Computed values

With DD-PBE0 on HSE06 geometries, we obtain for a defect pair of a hydrogen interstitial defect and an arsenic substitutional on silicon (H(i)–As(Si)) in alpha-quartz SiO2 (charge -1, spin 1/2, about C1 symmetry, nucleus: O with 1 H at 0.97 Å and 1 Si at 1.60 Å, 3.01 Å from the atom with the most spin) (remark: this charge is never the stable one) a ¹⁷O A_iso of -5.70 MHz, an anisotropic part b of the ¹⁷O hyperfine interaction (A∥ = a_iso + 2b) of -2.04 MHz, a ¹⁷O quadrupolar coupling constant C_Q of -7.38 MHz and a spin density integrated over the atom's Voronoi cell of 0.017 electrons.

With PBEsol on HSE06 geometries, we obtain for interstitial oxygen (O(i)) in o-HfO2 in Pca21 (charge +1, spin 1/2, about C1 symmetry, nucleus: O with 4 Hf at 2.13 to 2.30 Å, 2.54 Å from the atom with the most spin) (remark: this charge is never the stable one; the electron may be partly the host's own) a ¹⁷O A_iso of -3.37 MHz, an anisotropic part b of the ¹⁷O hyperfine interaction (A∥ = a_iso + 2b) of -3.54 MHz, a ¹⁷O quadrupolar coupling constant C_Q of -1.18 MHz and a spin density integrated over the atom's Voronoi cell of 0.020 electrons.

Calculations on an iron substitutional on aluminum (FeAl) in corundum (Al2O3) (charge 0, spin 5/2, about C3 symmetry, nucleus: O with 3 Al at 1.84 to 1.97 Å and 1 Fe at 1.92 Å, 1.92 Å from the atom with the most spin, mean of 3 alike) with PBEsol on HSE06 geometries yield a ¹⁷O A_iso of -10.7 MHz, an anisotropic part b of the ¹⁷O hyperfine interaction (A∥ = a_iso + 2b) of -2.36 MHz, a ¹⁷O quadrupolar coupling constant C_Q of 1.97 MHz and a spin density integrated over the atom's Voronoi cell of 0.166 electrons.